Calculated properties

| Formula | Case | Functional | Remark | Result |
|---|---|---|---|---|
| interstitial H near the interface of nitrided SiO2 on 4H-SiC(11-20) | d = 3.8 Å from interface 2 into a-SiO2, bonding: 1 N (q = +1), 1 Si (q = -1) | HSE06 hybrid DFT | one site in one model; its depth differs with its charge; this method missed its lab check | thermodynamic transition level ε(+1/-1) relative to the 4H-SiC valence band maximum 2.59 eV; thermodynamic charge-transition level ε(+1/-1) below the conduction-band minimum of 4H-SiC 0.54 eV; +1/-1 CTL referenced to the VBM of amorphous SiO2 5.17 eV; trap depth below the conduction band of amorphous SiO2, +1/-1 transition 2.30 eV |
| H_i near the Al2O3/4H-SiC(0001) interface | 2.5 Å into the 4H-SiC from interface 1, the Si face, (0001), of 4H-SiC against Al2O3, bonded to 1 C + 1 Si at charge +1, bonded to 3 Si at charge -1 | HISS | one site in one model; a metastable level in HSE06; the same calculation in HSE06 missed its lab check | thermodynamic transition level ε(0/-1) relative to the 4H-SiC valence band maximum 1.59 eV |